First-principles data

| compound | space group | functional | result |
|---|---|---|---|
| AgCuBa2 | Pmc21, #26 | r²SCAN | Ba 5p PDOS per atom integrated over occupied states 6.0; centroid of the occupied Ba 5p PDOS (EF = 0) -14.40 eV; Cu 3d PDOS per atom integrated over occupied states 9.9; centroid of the occupied Cu 3d PDOS (EF = 0) -2.67 eV; Ag 4d PDOS per atom integrated over occupied states 9.9; centroid of the occupied Ag 4d PDOS (EF = 0) -5.09 eV |
| CuCrTiS4 | Pnma | r²SCAN | Cu 3d PDOS per atom integrated over occupied states 9.6; barycentre of the filled part of the Cu 3d band referenced to the valence band edge Ev -2.51 eV; Cr 3d PDOS per atom integrated over occupied states 4.7; barycentre of the filled part of the Cr 3d band referenced to the valence band edge Ev -2.58 eV; Ti 3d PDOS per atom integrated over occupied states 2.6; barycentre of the filled part of the Ti 3d band referenced to the valence band edge Ev -3.06 eV |
| Pd2Sc | C2/m, #12 | r²SCAN | Sc 3d PDOS per atom integrated over occupied states 1.7; centroid of the occupied Sc 3d PDOS (EF = 0) -2.74 eV; Pd 4d PDOS per atom integrated over occupied states 9.3; centroid of the occupied Pd 4d PDOS (EF = 0) -3.31 eV |
| Re3Cu4CaSr8O24 | Pm-3m, #221 | r2SCAN+U | Cu 3d PDOS per atom integrated over occupied states 9.1; barycentre of the filled part of the Cu 3d band referenced to the valence band edge Ev -3.69 eV; Re 5d PDOS per atom integrated over occupied states 3.8; barycentre of the filled part of the Re 5d band referenced to the valence band edge Ev -5.98 eV; O 2p PDOS per atom integrated over occupied states 5.1; barycentre of the filled part of the O 2p band referenced to the valence band edge Ev -2.79 eV |